Simulation summary

Formula; Case; Functional; Remark; Result
w-AlN:Lu with Lu at 16.7% of cation sites; zero external stress, single Al₄₀Lu₈N₄₈ SQS cell, lowest-lying free (unconstrained) switching path found, 48-f.u. cell; r2SCAN+rVV10; -; "transition-state volume per cation 22.80 Å3; c/a at the transition state 1.569; calculated band gap E_g (at the transition state) 3.58 eV"
w-Al₀.₈₃Sc₀.₁₇N:Lu with Lu at 12.5% of cation sites; relaxed lattice parameters and positions (zero stress), one Al₃₄Sc₈Lu₆N₄₈ SQS, no configurational averaging; r2SCAN+rVV10; -; "volume/cation 23.19 Å3; c/a 1.540; mean wurtzite internal parameter u 0.3931"
W-substituted orthorhombic Pca2_1 Hf₀.₅Zr₀.₅O₂ (W on 6.25% of cation sites) compensated by vacancies on 3.12% of cation sites; zero pressure, single Zr₁₅Hf₁₄W₂O₆₄ SQS realization, uniform (no nucleation or domain walls) switching via Pbcm with through-plane O displacement past the cations; r2SCAN+rVV10; -; "transition-state volume per cation 32.61 Å3; calculated band gap E_g (at the transition state) 2.77 eV"
tetragonal P42/nmc Hf₀.₅Zr₀.₅O₂ with Al substituting 12.5% of the cation sites and charge-compensating vacancies on 3.12% of the O sites; epitaxial constraint: polar phase (001), biaxial strain 0%, orientation of lowest energy for this phase, 1 SQS, Hf₁₄Zr₁₄Al₄O₆₂; r2SCAN+rVV10; the tetragonal cell is distorted, and is tetragonal only on average; "volume/cation 32.95 Å3; average biaxial film stress σ_f (compressive negative) 1.8 GPa"
antipolar Pbca HfO₂ co-doped with 3.12% Gd on the cation sublattice and 1.56% F on the anion sublattice; relaxed lattice parameters and positions (zero stress), one Hf₃₁GdO₆₃F SQS, no configurational averaging; r2SCAN+rVV10; -; volume/cation 33.13 Å3
Pca2₁ HfO₂ with 12.5% Eu on cation sites, compensated by vacancies on 3.12% of O sites; relaxed lattice parameters and positions (zero stress), one Hf₂₈Eu₄O₆₂ SQS, no configurational averaging; r2SCAN+rVV10; -; "volume/cation 34.14 Å3; mean anion polar displacement (fluorite reference) 0.245 Å"
wurtzite ZnO doped with Ge (4.17% of cation sites), charge-compensated by cation vacancies (4.17% of cation sites); relaxed lattice parameters and positions (zero stress), one Zn₄₄Ge₂O₄₈ SQS, no configurational averaging; r2SCAN+rVV10; -; "volume/cation 23.35 Å3; c/a 1.608; mean wurtzite internal parameter u 0.3813"
wurtzite-type GaN with scandium on 16.7% of the cation sites, segregated to every second (0001) plane; relaxed lattice, Ga₄₀Sc₈N₄₈ simulation cell; r2SCAN+rVV10; -; "volume/cation 23.56 Å3; c/a 1.609; mean wurtzite internal parameter u 0.3799"